Computed values

Si2CN4 [Aea2, no. 41], biaxial ε∥ = +1%, (001) plane by r2SCAN+D4 -> static relative permittivity 6.3